Within DFT-PBEsol, GaLiRh2 (Fm-3m, No. 225) is found to have an enthalpy of formation of -0.50 eV per atom.
Within DFT-r2SCAN, SSe2Y3 (Immm, No. 71) is found to have an enthalpy of formation of -2.09 eV per atom.
Within r2SCAN+rVV10, AlC2Ca (P2_1/m, No. 11) is found to have an enthalpy of formation of -0.24 eV per atom.
FeTh (I4_1/amd, No. 141) was studied in DFT-r2SCAN, where its enthalpy of formation equals 0.13 eV per atom.
InMo2O6 (C2/m, No. 12) was studied in DFT-r2SCAN, where its enthalpy of formation equals -2.02 eV per atom.
Ti2Te3 (Pbcn) was studied in r2SCAN+rVV10, where its enthalpy of formation equals -0.77 eV per atom.
In2SnO5 (P-1) was studied in r2SCAN+rVV10, where its enthalpy of formation equals -1.88 eV per atom.
BaIr3La5 (C2/m, No. 12) was studied in DFT-r2SCAN, where its enthalpy of formation equals -0.63 eV per atom.
O6OsScTi (P1, No. 1) was studied in r2SCAN+U, where its enthalpy of formation equals -2.52 eV per atom.
Experimentally, TiF4 (amorphous) has a formation enthalpy of -1649 kJ/mol. titanium(IV) fluoride (P2_1/c, No. 14) was studied in r2SCAN+rVV10, where its enthalpy of formation equals -3.65 eV per atom.
Bi3MnRh (Cmmm, No. 65) was studied in r2SCAN+rVV10, where its enthalpy of formation equals -0.17 eV per atom.
Within DFT-r2SCAN, Ge3Hf (Cmcm, No. 63) is found to have an enthalpy of formation of -0.25 eV per atom.
FeGaMg (C2/m, No. 12) was studied in DFT-r2SCAN, where its enthalpy of formation equals -0.13 eV per atom.
Within DFT-r2SCAN, Ag5Nb3 (P2_1/m, No. 11) is found to have an enthalpy of formation of 0.02 eV per atom.
Within r2SCAN+rVV10, GaS5SnTa (P-3, No. 147) is found to have an enthalpy of formation of -0.81 eV per atom.
Ga2Si (P2/c, No. 13) was studied in DFT-r2SCAN, where its enthalpy of formation equals 0.03 eV per atom.